hexagonal Rb3Bi (P63/mmc)
functional: r2SCAN+rVV10
bulk-to-shear modulus ratio: 1.97
longitudinal acoustic velocity: 2.18 km/s
S-wave velocity V_S: 1.20 km/s
average sound velocity: 1.34 km/s
T_D: 108 K
κ_L,min: 0.19 W m⁻¹ K⁻¹